Calculated properties

Task: estimate the RPBE ΔSCF on r²SCAN+rVV10 geometries result for a Cl atom (in Cl2Sn; bonded to Sn, and to Ru of the surface) of reacted SnCl4 (split into Cl2Sn (on Ru) and 2 × Cl (on Al and Ru)) on bare (110) face of RuAl (coverage 1.00 per nm²) (remark: its lab check passed, but had no case like this; other products may be lower).
Answer: Cl 2p3/2 core-level binding energy relative to E_F (calibrated against one experimental peak) 198.38 eV

Task: estimate the r²SCAN ΔSCF on r²SCAN+rVV10 geometries result for a surface Cl atom (bonded to Hf of the adsorbate; 0.9 Å below the adsorbate-free surface's top heavy atom) beside reacted Hf(OMe)4 (turned into C4H12Cl2HfO4 (with Cl2 from the slab, on Si)) on silicon (100) surface in the 2×1 reconstruction with one chlorine atom bonded to each dimer atom (coverage 0.85 per nm²) (remark: its lab check passed, but had no case like this; other products may be lower).
Answer: Cl 2p3/2 BE (vs. E_vac of the adsorbate-free surface, one-point calibration to experiment) 203.48 eV

Q: What does HSE06 ΔSCF on r²SCAN+rVV10 geometries give for a Cl atom (bonded to Ta; Cl-Ta 2.33 Å) of intact adsorbed TaCl5 on hydroxylated m-HfO2(-111) with terminal and bridging OH coverages of 2.3 and 2.3 nm⁻² (coverage 0.76 per nm²) (remark: its lab check passed, but had no case like this; a bond of the surface opens)?
A: The Cl 2p3/2 BE (vs. E_vac of the adsorbate-free surface, one-point calibration to experiment) is 203.69 eV.

Q: What does r²SCAN ΔSCF on r²SCAN+rVV10 geometries give for a Cl atom (bonded to In, and to Si of the surface; one of 2 alike) of intact adsorbed InCl3 on CoSi2(111) without adsorbates, its outer trilayer consisting of one Co plane between two Si planes (coverage 0.91 per nm²) (remark: its lab check passed, but had no case like this; at best metastable, as a reacted form is lower)?
A: The Cl 2p3/2 core-level binding energy relative to E_F (calibrated against one experimental peak) is 198.60 eV.

Q: What does r²SCAN ΔSCF on r²SCAN+rVV10 geometries give for a Cl atom (bonded to Al; one of 3 alike) of intact adsorbed AlCl3 on dehydrated amorphous SiO2 with strained, exposed Si sites and 1.4 free OH/nm² (coverage 0.69 per nm²) (remark: its lab check passed, but had no case like this; one small patch, and a learned potential made the glass; the surface is metastable, as it has a lower form; at best metastable, as a reacted form is lower)?
A: The Cl 2p3/2 BE (vs. E_vac of the adsorbate-free surface, one-point calibration to experiment) is 204.54 eV.

Q: What does r²SCAN ΔSCF on r²SCAN+rVV10 geometries give for a Cl atom (bonded to Hf, and to Al of the surface; Cl-Hf 2.59 Å, Cl-surface Al 2.27 Å; one of 2 alike) of intact adsorbed HfCl4 on clean (0001)-oriented α-Al2O3 surface (coverage 0.73 per nm²) (remark: its lab check passed, but had no case like this; at best metastable, as a reacted form is lower)?
A: The Cl 2p3/2 BE (vs. E_vac of the adsorbate-free surface, one-point calibration to experiment) is 204.63 eV.

Task: estimate the r²SCAN ΔSCF on r²SCAN+rVV10 geometries result for a Cl atom (in ClSi; bonded to Si) of reacted SiCl4 (split into ClSi (on Mo) and 3 × Cl (on Mo)) on bare Mo(110) surface (coverage 0.89 per nm²) (remark: its lab check passed, but had no case like this; other products may be lower).
Answer: Cl 2p3/2 core-level binding energy relative to E_F (calibrated against one experimental peak) 198.85 eV

Q: What does HSE06 ΔSCF on r²SCAN+rVV10 geometries give for a Cl atom (in AlCl2; bonded to Al; accepting an H bond from N; one of 2 alike) of the adsorbed product of the step N-H* + AlCl3 → N-AlCl2* + HCl on NH2- and NH-covered beta-phase Si3N4(0001) (6.0 and 6.0 per nm², respectively) (coverage 0.67 per nm²) (remark: its lab check passed, but had no case like this; the product may have lower forms)?
A: The Cl 2p3/2 BE (vs. E_vac of the adsorbate-free surface, one-point calibration to experiment) is 202.65 eV.